Computed values

Nb₃Sn in Pm3̄m, +3.6% shear strain between [001] and [110] by DFT (LDA) => N(E) within ~0.2 eV of EF 0.988 states/eV per atom
B2 MgAu by PBE+SOC => N(E) within ~0.2 eV of EF 0.270 states/eV per atom, average band velocity magnitude at EF 12.72 10⁵ m/s
PtTe in R3̄m, +2% biaxial strain in the (0001) plane, other dimensions held by PBE+D3(BJ) => N(E) within ~0.2 eV of EF 0.491 states/eV per atom, average band velocity magnitude at EF 7.733 10⁵ m/s, mean in-plane normal stress in the tension-positive convention 4.136 GPa
HfMoSi₂C₄ in P3m1, -1% biaxial strain in the (0001) plane by DFT-PBE (remark: doubtful) => N(E) within ~0.2 eV of EF 0.260 states/eV per atom
Si₃C in R3m, at 15 GPa by DFT-PBEsol => N(E) within ~0.2 eV of EF 0.252 states/eV per atom, average band velocity magnitude at EF 9.591 10⁵ m/s
Co₂PCl in R3m by rev-vdW-DF2 => N(E) within ~0.2 eV of EF 0.490 states/eV per atom, average band velocity magnitude at EF 2.403 10⁵ m/s, degree of spin polarisation around EF -13.36 %, largest local spin magnetic moment μ_spin 1.567 Bohr magnetons
MoReS4, sheet by DFT-PBE => N(E) within ~0.2 eV of EF 0.556 states/eV per atom
ScGe₂BiSe₅ in P3m1, +2% biaxial strain in the (0001) plane by DFT-r2SCAN (remark: doubtful) => N(E) within ~0.2 eV of EF 0.156 states/eV per atom
NbWO₅ in I4mm by DFT-r2SCAN => N(E) within ~0.2 eV of EF 0.279 states/eV per atom
ordered PdSi₀.₂₅Ge₀.₇₅ in I4mm, -1.6% uniaxial strain along [100] by PBE+rVV10L => N(E) within ~0.2 eV of EF 0.266 states/eV per atom, strain-induced change in total energy 2.475 meV per atom, uniaxial stress (+ tensile, − compressive) -3.243 GPa
ZrNb₄C₂N₃ in R3̄m, at 5 GPa by AM05 => N(E) within ~0.2 eV of EF 0.415 states/eV per atom
ordered Hf₀.₄Ti₀.₆N in Immm, +1.6% biaxial strain in the (001) plane by DFT-r2SCAN => N(E) within ~0.2 eV of EF 0.394 states/eV per atom, mean in-plane normal stress in the tension-positive convention 8.430 GPa
Cd2PtZn in P4/mmm, -3.6% biaxial strain in the (001) plane by rSCAN => N(E) within ~0.2 eV of EF 0.330 states/eV per atom
B20 PtAl in P2₁3 by WC => N(E) within ~0.2 eV of EF 0.169 states/eV per atom
Hf3Ti2N5 in R-3m by DFT-PBE => N(E) within ~0.2 eV of EF 0.359 states/eV per atom
AuSbTe₂ in R3m, -4.5% biaxial strain in the (11-20) plane by DFT-PBEsol => N(E) within ~0.2 eV of EF 0.561 states/eV per atom
Na2Hg2CSe in P-6m2 by DFT (LDA) => N(E) within ~0.2 eV of EF 0.275 states/eV per atom
LaGeAs in I-4m2 by DFT-PBEsol => N(E) within ~0.2 eV of EF 0.483 states/eV per atom
NbSTe in R3m by rVV10 => N(E) within ~0.2 eV of EF 1.071 states/eV per atom, average band velocity magnitude at EF 1.883 10⁵ m/s
MnNiTe₂ in R3m by DFT (LDA) => N(E) within ~0.2 eV of EF 0.504 states/eV per atom, average band velocity magnitude at EF 3.919 10⁵ m/s, degree of spin polarisation around EF 28.97 %, largest local spin magnetic moment μ_spin 2.962 Bohr magnetons
AuZr₂ in I4/mmm, on the lattice of CuZr2 by DFT-PBEsol (remark: doubtful) => N(E) within ~0.2 eV of EF 0.500 states/eV per atom
GeWS₂Te₂ in P3m1, on the lattice of SnWS2Te2 by rev-vdW-DF2 => N(E) within ~0.2 eV of EF 0.657 states/eV per atom
Si₅C₃Ge₂ in P3m1 by optB88-vdW => N(E) within ~0.2 eV of EF 0.217 states/eV per atom
SmTe in Fm3̄m by DFT-r2SCAN => N(E) within ~0.2 eV of EF 1.021 states/eV per atom, average band velocity magnitude at EF 1.658 10⁵ m/s, degree of spin polarisation around EF 83.80 %, largest local spin magnetic moment μ_spin 5.458 Bohr magnetons
FeCoPtNi in Pmmm by SCAN => N(E) within ~0.2 eV of EF 0.407 states/eV per atom, degree of spin polarisation around EF -25.41 %, largest local spin magnetic moment μ_spin 3.166 Bohr magnetons
Sr₂TiNbO₆ in P4/mmm, +2.4% uniaxial strain along [110], other dimensions held by LDA+U => N(E) within ~0.2 eV of EF 0.203 states/eV per atom
CoPtNi in Imm2, +1.5% uniaxial strain along [100], other dimensions held by vdW-DF-cx => N(E) within ~0.2 eV of EF 0.980 states/eV per atom, average band velocity magnitude at EF 3.152 10⁵ m/s, degree of spin polarisation around EF -62.73 %, largest local spin magnetic moment μ_spin 1.812 Bohr magnetons
PdNi₇ in Pmmm, +1.5% biaxial strain in the (001) plane, other dimensions held by DFT-PBE => N(E) within ~0.2 eV of EF 1.734 states/eV per atom, degree of spin polarisation around EF -80.36 %, largest local spin magnetic moment μ_spin 0.690 Bohr magnetons, strain-induced change in total energy 6.437 meV per atom, mean in-plane normal stress in the tension-positive convention 6.031 GPa
ordered Mn₃Al₀.₅Ga₀.₅C in P4/mmm by DFT-r2SCAN => N(E) within ~0.2 eV of EF 0.651 states/eV per atom, degree of spin polarisation around EF -7.35 %, largest local spin magnetic moment μ_spin 3.030 Bohr magnetons
Fe₂CoNi in P2/m, +2% uniaxial strain along [010], other dimensions held by DFT-PBEsol => N(E) within ~0.2 eV of EF 0.988 states/eV per atom, average band velocity magnitude at EF 2.661 10⁵ m/s, degree of spin polarisation around EF -62.77 %, largest local spin magnetic moment μ_spin 2.544 Bohr magnetons, strain-induced change in total energy 4.679 meV per atom, uniaxial stress (+ tensile, − compressive) 7.043 GPa
2H-TaS₂ by DFT-PBEsol => N(E) within ~0.2 eV of EF 0.750 states/eV per atom
MgPb in P4/mmm, +2.4% biaxial strain in the (001) plane by DFT-PBE => N(E) within ~0.2 eV of EF 0.455 states/eV per atom, average band velocity magnitude at EF 12.08 10⁵ m/s, mean in-plane normal stress in the tension-positive convention -0.005 GPa